Calculated properties

Formula, Space group, Method, Result
Ba2Bi2O5, "P4/mmm, no. 123", r2SCAN, N(E_F) 0.050 per eV per atom
KSrMnO4, "P2_12_12_1, no. 19", r2SCAN+U, effective hole mass parallel to a 3.2 m0; hole effective mass along the b axis 5.6 m0; hole effective mass along [001] 6.6 m0
Ca2BiMnO6, "Cmc2_1, no. 36", HSE06, calculated band gap E_g 3.00 eV
Rh4PtZn5, "P4/mmm, no. 123", r2SCAN, elastic stiffness C11 267 GPa; elastic stiffness C12 164 GPa; elastic stiffness C13 162 GPa; elastic stiffness C33 269 GPa; elastic stiffness C44 110 GPa; elastic stiffness C66 111 GPa
MnAl2, Fd-3m, r2SCAN, V_zz at the Mn nucleus -3.03 ×10²¹ V/m²; electric field gradient asymmetry η at the manganese nucleus 0.55; magnitude of the Mn quadrupole coupling constant 24.2 MHz; position of the highest-frequency peak in the manganese NQR spectrum 6.88 MHz
Pt6CuGa2, P42/mnm, r2SCAN, N(E_F) 0.61 per eV per atom
Ru2VGa, "P4/mmm, no. 123", r2SCAN, ρλ along the worst axis 32.6 ×10⁻¹⁶ Ω m²
Ba4OSe2S, "Imma, no. 74", r2SCAN+rVV10, electron occupation of the 5p subshell per barium atom 6.0; barycentre of the filled part of the Ba 5p band referenced to the valence band edge E_v -11.93 eV; electron occupation of the 2p subshell per oxygen atom 5.4; barycentre of the filled part of the O 2p band referenced to the valence band edge E_v -0.88 eV; electron occupation of the 4p subshell per selenium atom 5.4; barycentre of the filled part of the Se 4p band referenced to the valence band edge E_v -0.90 eV
Sc5Ir2Au2, "Cmce, no. 64", r2SCAN, ε_2 at 3 eV excluding the intraband (Drude) term 13; ε_2 at 5 eV excluding the intraband (Drude) term 8.2
EuSi6, "Cmcm, no. 63", r2SCAN, magnetic moment 1.02 μB per atom
La5Ir3Al2, "I2_13, no. 199", r2SCAN, plasma frequency 1.79 eV; root mean square (RMS) electron velocity on the Fermi surface 1.70 ×10⁵ m/s; figure of merit ρ_0λ 28.5 ×10⁻¹⁶ Ω m²; transport spin polarisation -1 %
LaScIrO6, P-31c, r2SCAN, Ir–O nearest-neighbor distance 1.93 Å; Sc–O nearest-neighbor distance 2.09 Å; La–O nearest-neighbor distance 2.44 Å